## SiGe (F-43m) at 6.25% Ga occupancy of the Ge site (1.5×10²¹ Ga atoms per cm³), ordered alloy, neutral dopants in a periodic supercell, undoped r2SCAN lattice parameters, without SOC
DFT (r2SCAN) results
remark: not checked against measurements
number of valence-band holes per acceptor: 1

## gas-phase reaction FeCpEt(CO)2 → FeCp(CO)2 + Et
PBE0-D3(BJ) results
length of the Fe-C bond to the dissociating ligand before dissociation: 2.043 angstrom
total Wiberg-Mayer bond index to the leaving ligand: 0.65
relaxed force constant of the dissociating bond: 171 N/m
sum of Bader atomic charges over the leaving ligand in the reactant: -0.22 e
vertical electronic dissociation energy (unrelaxed fragments): 212 kJ mol⁻¹

## single Ti adatom on a free-standing pristine 1T-HfS2 monolayer
RPBE on r2SCAN+rVV10 geometries results
remark: the same calculation in r2SCAN+rVV10 missed its lab check; may not be converged
binding strength at the deepest site, measured from the isolated atom (positive if bound): 4.07 eV
transition-state energy for penetration relative to the free atom: -1.11 eV

## pristine W(110), bis(ethylcyclopentadienyl)ruthenium adsorbed on a full inhibitor layer of ethanol (bound by EtOH → C2H5O* + ½ H2; 6.7 per nm²), 1.48 nm² surface unit cell
rev-vdW-DF2//r2SCAN+rVV10 results
remark: not checked against measurements
molecular adsorption energy (negative if bound): -0.57 eV

## Ge(100)-(2×1)-H phase with all dimers doubly occupied as H–Ge–Ge–H, band of the Ge-H stretch of GeH bonded to three Ge (one mode per cell) at the reacting site before the step Ge-H* + HfCl4 → Ge-Cl* + HfHCl3, 1.3 nm² supercell
r2SCAN+rVV10 results
ω_harm: 2057 cm^-1
anharmonic frequency (Morse estimate): 1976 cm^-1
harmonic wavenumber after deuteration (H → D): 1464 cm^-1

## Mo(C2H5)F2(a) → MoF2(a) + C2H5(a) on the molybdenum (110) surface
rev-vdW-DF2 results
remark: this method missed its lab check
forward barrier Ea,fwd, referenced to the adsorbed reactant: 0.36 eV

## added Ag atom in a-Ti35Al15N50, relaxed from the largest voids, site-averaged
DFT (r2SCAN) results
remark: a learned potential made the glass
q_Bader(Ag) at the energy minimum: -0.11 e
volume enclosed by the zero-flux surfaces around Ag at its equilibrium site: 18.8 Å^3
magnetic moment of Ag at its equilibrium site: 0.0 Bohr magnetons
shortest Ag–X distance (X = any atom), relaxed geometry: 2.29 angstrom

## short-circuited MoN(0001)/ZrO2(001)/MoN(0001) capacitor with a polar Pca2_1 film and Mo-terminated electrodes, 8-cation-plane slab, MoN of NiAs type strained in plane to fit the ferroelectric, abrupt interfaces, no domain walls, P taken relative to the cubic CaF2-type phase, planes counted from the interface where P points into the film
r2SCAN+rVV10 results
remark: not checked against measurements; the electrode is strained by up to 7.6%
DOS at the Fermi level in cation layer 1: 0.049 per eV per cation
DOS at the Fermi level in cation layer 2: 0.0036 per eV per cation
DOS at the Fermi level in cation layer 3: 0.00022 per eV per cation
DOS at the Fermi level in cation layer 4: 1.4e-05 per eV per cation
DOS at the Fermi level in cation layer 5: 4.9e-05 per eV per cation
DOS at the Fermi level in cation layer 6: 0.00033 per eV per cation

## out-diffusion of hydrogen at the (111) face of iridium, the most weakly bound atom of an adsorbed layer of 15.5 H atoms/nm² (9 per cell), with the others left on the surface, from its most stable site 2.15 to 4.3 Å deep to that up to 2.15 Å deep, no tunneling
rev-vdW-DF2 + harmonic transition-state theory results
remark: not checked against measurements
log₁₀ k (T = 200 °C, k in s⁻¹): 8.1
log₁₀ k (T = 300 °C, k in s⁻¹): 8.9
log₁₀ k (T = 400 °C, k in s⁻¹): 9.4

## Si [#227], ordered alloy with Ge substituting for 1 of 2 Si atoms, electrically neutral F-43m cell of SiGe, shear loading along [11-2] on (111), fully relaxed apart from the imposed shear
DFT (r2SCAN) results
true shear stress τ at γ = 1.4%: 0.76 GPa
true shear stress τ at γ = 3.5%: 1.85 GPa
true shear stress τ at γ = 7%: 3.49 GPa
true shear stress τ at γ = 10.5%: 4.89 GPa
true shear stress τ at γ = 14%: 5.95 GPa
true shear stress τ at γ = 17.5%: 6.75 GPa

## CaNiIn4 [#63], r2SCAN-optimized geometry with lattice parameters a < c < b
r2SCAN + Boltzmann transport with a constant relaxation time results
remark: this method missed its lab check on Hall coefficients for a constant mean free path
ordinary low-field Hall coefficient RH for B ∥ a at 295 K (negative for electrons): 0.335 ×10⁻¹⁰ m³/C
ordinary low-field Hall coefficient RH for B ∥ b at 295 K (negative for electrons): 0.715 ×10⁻¹⁰ m³/C
weak-field ordinary Hall constant at 295 K for a c-axis field (positive if hole-like): 2.70 ×10⁻¹⁰ m³/C
ordinary RH at 295 K (low-field limit, directional average, negative if electron-like): 1.25 ×10⁻¹⁰ m³/C

## gas-phase reaction HfCl4 + C6H5OH → Hf(OC6H5)Cl3 + HCl, second reactant: a molecular model of a phenolic hydroxyl; surface modeled: an oxidised carbon mask, or a resist
transition-state theory with Eckart tunneling on ωB97M-V//ωB97X-D3(BJ) results
remark: not checked against measurements
log10 k at 100 °C (high-pressure limit, k in cm³ molecule⁻¹ s⁻¹): -15.5
log10 k at 200 °C (high-pressure limit, k in cm³ molecule⁻¹ s⁻¹): -15.3
log10 k at 300 °C (high-pressure limit, k in cm³ molecule⁻¹ s⁻¹): -15.1
log10 k at 400 °C (high-pressure limit, k in cm³ molecule⁻¹ s⁻¹): -15.0

## pristine GaN (10-10) facet, O atom (in ClMoO2; bonded to Mo) of the adsorbed product of the step MoO2Cl2 → MoO2Cl* + Cl*, adsorbed at a surface density of 1.01 × 10¹⁴ per cm²
r2SCAN ΔSCF on r2SCAN+rVV10 geometries results
remark: its lab check passed, but had no case like this; the product may have lower forms; less sure, as electrons probably drifted into a level that the hole pulls down
O 1s core-level binding energy (CLBE, from the surface's pre-adsorption vacuum level, aligned to one measured peak): 536.04 eV

## the reactant complex of the gas-phase oxidative addition RhCp(CO) + HI → RhHCpI(CO), singlet
PW6B95-D3(BJ)//ωB97X-D3(BJ) results
remark: not checked against measurements
298 K enthalpy referenced to the isolated reactants: -95.6 kJ mol⁻¹

## gas-phase reaction GaMe2(iBu) → GaHMe2 + Me2C=CH2
transition-state theory on ωB97M-V//PBE0-D3(BJ) results
remark: not checked against measurements
log10 of the high-pressure-limit rate constant in s⁻¹ at 200 °C: -2.3
log10 of the high-pressure-limit rate constant in s⁻¹ at 300 °C: 0.3
log10 of the high-pressure-limit rate constant in s⁻¹ at 400 °C: 2.2

## initially pristine wurtzite ZnO(10-10) with HBr adsorbed at 1.5 nm⁻², surface unit cell of 1.34 nm²
r2SCAN+rVV10 results
remark: from a provisional projection
mean ICOHP per H-O bond, added H with 1 O neighbors: -9.28 eV
average H–O ICOBI of added H atoms coordinated to 1 O: 0.78

## gas-phase protolysis Ir(Me-amd)(CO)2 + N2H4 → Ir(NH2NH)(CO)2 + HMe-amd, HMe-amd: N,N'-dimethylacetamidine, Me-amd: N,N'-dimethylacetamidinate
PBE0-D3(BJ)//ωB97X-D3(BJ) results
remark: the same calculation in ωB97M-V missed its lab check on activation energies; the saddle lies below the separated products
enthalpy of activation at 298 K (singlet pathway, from separated reactants): -26.8 kJ mol⁻¹

## α-cristobalite SiO2(101) with 4.9 single silanols per nm², band of the bend of OH bonded to Si (the higher in wavenumber of 2 such; one mode per cell) at the reacting site before the step O-SiH2I* + H2O → O-SiH2(OH)* + HI (earlier: SiH2I2 binds at O-H and loses I as HI), 1.6 nm² cell
r2SCAN+rVV10 results
remark: not checked against measurements
IR band intensity per simulation cell (electric field along the surface normal): 93 km/mol

## gas-phase ion-pair formation e⁻ + SnMe2(NMe2) → SnMe(NMe2)⁺ + CH3⁻ + e⁻
ωB97M-V//ωB97X-D3(BJ) results
remark: not checked against measurements
thermochemical threshold Eth(0 K): 8.68 eV

## antiparallel bilayer of H-WTe2 on H-MoTe2 in AbA BaB stacking, anion positions in capital letters, lowest plane first, strained to remove the lattice mismatch
r2SCAN+rVV10 results
remark: not checked against measurements
valence band maximum at the K point with respect to the top-surface vacuum level: -4.878 eV
fraction of the VBM state localized on layer 1 from the bottom: 10 %
fraction of the VBM state localized on layer 2 from the bottom: 90 %
conduction band edge at K with respect to the vacuum level above the slab: -3.861 eV
projected weight of the lowest-energy conduction band state on layer 1 from the bottom: 100 %
projected weight of the lowest-energy conduction band state on layer 2 from the bottom: 0.00 %

## gas-phase reaction Si(CH3)3(OC(CH3)(CHC(CH3)(O))) → Si(CH3)3(OC(CH3)(CHCO)) + CH3
a collision-limit estimate on CCSD(T)//PBE0-D3(BJ) with Lindemann falloff results
remark: not checked against measurements
upper-limit log10 k (k in s⁻¹) at 300 °C with 100 Pa of N2 as bath gas: -12.7

## the gas-phase reaction Sc(thd)3 → Sc(thd)2 + thd, thd: 2,2,6,6-tetramethyl-3,5-heptanedionato
a collision-limit estimate on PBE0-D3(BJ) results
remark: not checked against measurements; the functionals disagree widely
upper-limit estimate of log10(k∞ / s⁻¹) at T = 200 °C: -29.8
upper-limit estimate of log10(k∞ / s⁻¹) at T = 300 °C: -20.8
upper-limit estimate of log10(k∞ / s⁻¹) at T = 400 °C: -14.4

## isolated neutral Ni–Rh atom pair, energy: CM frame, scattering: classical, potential: repulsive part, state: lowest found
scalar-relativistic ωB97M-V results
remark: not checked against measurements
cross section for momentum transfer at an energy of 100 eV: 3.84 Å²
cross section for momentum transfer at an energy of 300 eV: 2.45 Å²
cross section for momentum transfer at an energy of 1000 eV: 1.39 Å²
cross section for momentum transfer at an energy of 3000 eV: 0.760 Å²

## Cl atom loss from gaseous Si(CF3)Cl2 to form Si(CF3)Cl
PBE0-D3(BJ)//ωB97X-D3(BJ) results
remark: not checked against measurements
dissociation energy at 0 K: 3.41 eV